[DFT (PBEsol)] Cs2NaScCl6 [#123], ordered, space group P4/mmm, 67% unlike pairs: energy relative to the Fm-3m order = 35.59 meV/atom
[MACE-MPA-0 (machine-learned potential)] V3Cr4 [#148], at 2.5 GPa: volume = 12.3 Å³ per atom